DFT results

- tetragonal intermetallic LaYMgZn (P4mm): r2SCAN average volume per atom 27.0 Å3/atom
- tetragonal K4AgBr5 (potassium silver bromide) (I4): r2SCAN+rVV10 mean atoms-in-molecules (AIM) basin volume for K 21.5 Å³, mean atoms-in-molecules (AIM) basin volume for Ag 22.9 Å³, mean atoms-in-molecules (AIM) basin volume for Br 43.0 Å³
- tetragonal intermetallic Mg2Rh9Ir (P4/mmm): r2SCAN average Bader charge of Mg 1.62 e, average Bader charge of Rh -0.35 e, average Bader charge of Ir -0.10 e
- monoclinic La2GaAlO6 (lanthanum gallium aluminum oxide) (C2/m): r2SCAN shifted to the HSE06 gap lowest photon energy with direct absorption coefficient α_dir ≥ 1 μm⁻¹ 6.03 eV, calculated absorption onset relative to the band gap 0.71 eV, lowest photon energy with direct absorption coefficient α_dir ≥ 10 μm⁻¹ 6.22 eV, direct absorption coefficient at 589 nm 0.00 per μm, maximum theoretical PV efficiency for a 0.5-micrometer-thick absorber (direct absorption only) 0.0 %
- monoclinic KLiCdO2 (potassium lithium cadmium oxide) (C2/m): HSE06 calculated direct band gap 2.80 eV, calculated band gap in the presence of spin-orbit coupling 2.80 eV
- tetragonal intermetallic CaAuAl (P4/nmm): r2SCAN Fermi-level density of states g(EF) in the presence of SOC 0.47 per eV per atom
- monoclinic Li4ZnNpO6 (lithium zinc neptunium oxide) (C2): r2SCAN shifted to the HSE06 gap refractive index n for 589 nm light polarised almost normal to the a–b plane 1.99, RI at 589 nm (along b) 2.05, RI at 589 nm (vibration direction 8° from a) 2.07
- rhombohedral SrCaPI (R3m): HSE06 calculated direct band gap 2.53 eV, calculated band gap in the presence of spin-orbit coupling 2.27 eV, calculated smallest direct gap including spin–orbit coupling (SOC) 2.53 eV
- tetragonal intermetallic TaVCo2 (P4/mmm): r2SCAN absorptive part of the interband relative permittivity at 3 eV 27, absorptive part of the interband relative permittivity at 5 eV 13
- hexagonal intermetallic LiCaBi (P-62m): HSE06 calculated band-gap energy 1.19 eV
- trigonal Ti2N (titanium nitride) (P-3m1): r2SCAN Ti-3d N(EF) per eV per Ti atom 0.98, N-2p N(EF) per eV per N atom 0.088
- monoclinic Mn5S8 (manganese sulfide) (C2/m): r2SCAN N(EF) 0.36 per eV per atom